Q: What does DFT (r2SCAN) give for the SnSi2(100) surface (I-4m2) (slab thickness 8.2 Å, H-passivated)?
A: The surface energy γ relative to the bulk crystal and gas-phase H2 is 0.204 J/m2.

Q: What does DFT (PBE) give for substitutional oxygen on the nitrogen site in zinc-blende GaN (F-43m) (1 out of 16)?
A: The unit-cell edge length a is 4.570 Å, the ⟨d⟩ from the doped site to its 4 NNs is 2.058 Å and the relative change in volume per atom is 1.389 %.